With LDA, we obtain for rhombohedral O8Sb2Sr3 (space group R-3m, No. 166) (remark: doubtful) an orientationally averaged effective hole mass (harmonic average) of 2.557 m0.

With r2SCAN+rVV10, we obtain for triclinic C6H9N5Pd (space group P-1, No. 2) (at 4 GPa) (remark: doubtful) an orientationally averaged effective hole mass (harmonic average) of 2.476 m0.

Calculations on YAl2BN4 (space group P2/m) with MS0 yield an orientationally averaged effective hole mass (harmonic average) of 0.457 m0.

With revTPSS, we obtain for trigonal HgS5SeZn5 (space group P3m1, No. 156) an orientationally averaged effective hole mass (harmonic average) of 0.493 m0 and a median optical excitation energy of 5.890 eV.

With rVV10, we obtain for orthorhombic PbS2Sn (space group Amm2, No. 38) (+1% (001) biaxial strain) an orientationally averaged effective hole mass (harmonic average) of 0.224 m0, a ΔE vs. the undeformed cell of 1.856 meV per atom and a mean in-plane stress σ∥ (positive = tensile) of 1.188 GPa.

Calculations on monoclinic AsNOTh2 (space group Cm, No. 8) with r²SCAN yield an orientationally averaged effective hole mass (harmonic average) of 0.809 m0 and a relative energy vs. P3m1 ordering of 0.909 meV per atom.

Calculations on monoclinic GaN2Y (space group C2/m, No. 12) (with the lattice vectors of YInN2) with r²SCAN (remark: doubtful) yield an orientationally averaged effective hole mass (harmonic average) of 0.388 m0.

Calculations on orthorhombic GeHfO4 (space group Pmmn, No. 59) (with the lattice vectors of HfTiO4) with r²SCAN (remark: doubtful) yield an orientationally averaged effective hole mass (harmonic average) of 2.104 m0.

With vdW-DF-C09, we obtain for monoclinic F4H2K3Lu (space group C2/m, No. 12) an orientationally averaged effective hole mass (harmonic average) of 1.681 m0.

With LDA, we obtain for monoclinic KOTl (space group C2/m, No. 12) an orientationally averaged effective hole mass (harmonic average) of 1.525 m0.

Calculations on monoclinic Ge4SSe3 (space group Pm, No. 6) (-1% [010] uniaxial strain) with LDA (remark: doubtful: it relaxed to a cell whose proportions differ from the given one's by over 8%) yield an orientationally averaged effective hole mass (harmonic average) of 0.387 m0, a ΔE vs. the undeformed cell of 0.448 meV per atom and a uniaxial stress (+ tensile, − compressive) of -0.659 GPa.

Calculations on triclinic C14H18Br2N2Pd (space group P-1, No. 2) (at 6 GPa) with r2SCAN+D3(BJ) (remark: doubtful) yield an orientationally averaged effective hole mass (harmonic average) of 3.794 m0.

Calculations on orthorhombic Al3As3In4Sb4 (space group Imm2, No. 44) with GGA-PBEsol (remark: doubtful: the gap is so narrow that the bands may be inverted) yield an orientationally averaged effective hole mass (harmonic average) of 0.064 m0.

With AM05, we obtain for Rb2CdTiO4 (space group I-4) (remark: doubtful) an orientationally averaged effective hole mass (harmonic average) of 3.703 m0.

With r²SCAN, we obtain for rhombohedral FeLa2LiO6 (space group R-3, No. 148) (uniaxial strain ∥ [0001]: +1.5%, transverse dimensions constant) (remark: not the ground state; doubtful) an orientationally averaged effective hole mass (harmonic average) of 2.830 m0.

Calculations on monoclinic As2SSe2 (space group C2/m, No. 12) (at 2 GPa) with r2SCAN+D4 yield an orientationally averaged effective hole mass (harmonic average) of 0.417 m0 and a median optical excitation energy of 2.869 eV.

Calculations on triclinic C4H6N4O3S2 (space group P-1, No. 2) (at 6 GPa) with HSE06+D3(BJ) (remark: doubtful) yield an orientationally averaged effective hole mass (harmonic average) of 4.469 m0.

With rVV10, we obtain for C12H14Cl2P2O8 (space group P-1) (remark: doubtful) an orientationally averaged effective hole mass (harmonic average) of 2.936 m0.

Calculations on monoclinic Bi2ClS4Tl (space group C2/m, No. 12) (at 1.5 GPa) with r²SCAN yield an orientationally averaged effective hole mass (harmonic average) of 0.687 m0.

With rev-vdW-DF2, we obtain for SnGeSSe (space group Pm) (+2.25% shear strain between [100] and [001]) an orientationally averaged effective hole mass (harmonic average) of 0.279 m0, a ΔE vs. the undeformed cell of 0.693 meV per atom and a shear stress of 0.410 GPa.

With r2SCAN+D3(BJ), we obtain for monoclinic benzene (C6H6) (space group P21/c) (at 1 GPa) (remark: doubtful) an orientationally averaged effective hole mass (harmonic average) of 2.160 m0.

Calculations on a sheet of SnS2 with GGA-PBEsol yield an orientationally averaged effective hole mass (harmonic average) of 0.445 m0.

With HSE06, we obtain for triclinic CuO6V2 (space group P-1, No. 2) (remark: doubtful) an orientationally averaged effective hole mass (harmonic average) of 2.767 m0.

Calculations on trigonal Mg5Se4SnTe2 (space group P3m1, No. 156) with EV93 yield an orientationally averaged effective hole mass (harmonic average) of 2.112 m0.

Calculations on orthorhombic Li3NbS2Se2 (space group Cmm2, No. 35) (-0.8% (100) biaxial strain) with SOGGA (remark: doubtful) yield an orientationally averaged effective hole mass (harmonic average) of 1.732 m0.

Calculations on tetragonal CdGeRb2Se4 (space group I-4, No. 82) (with the lattice vectors of K2CdGeSe4) with GGA-PBEsol yield an orientationally averaged effective hole mass (harmonic average) of 0.602 m0 and a median optical excitation energy of 4.947 eV.

With r2SCAN+D3(BJ), we obtain for tetragonal N (space group P42/mnm, No. 136) (at 1 GPa) an orientationally averaged effective hole mass (harmonic average) of 4.213 m0.

Calculations on tetragonal AlKSe2 (space group I4/mcm, No. 140) (-1.2% (001) biaxial strain) with PBEsol+D3(BJ) yield an orientationally averaged effective hole mass (harmonic average) of 0.726 m0, a ΔE vs. the undeformed cell of 1.900 meV per atom and a mean in-plane stress σ∥ (positive = tensile) of -0.899 GPa.

With rev-vdW-DF2, we obtain for h-BN (-1.5% (0001) biaxial strain) (remark: doubtful) an orientationally averaged effective hole mass (harmonic average) of 0.950 m0.

Calculations on α-O7V2Zn2 (at 4.5 GPa) with r²SCAN yield an orientationally averaged effective hole mass (harmonic average) of 2.583 m0.

With v2-sregTM, we obtain for Ge2Sn2STe3 (space group P4mm) (remark: doubtful: the gap is so narrow that the bands may be inverted) an orientationally averaged effective hole mass (harmonic average) of 0.111 m0.

With rev-vdW-DF2, we obtain for TiNBr (space group R-3m) an orientationally averaged effective hole mass (harmonic average) of 1.040 m0.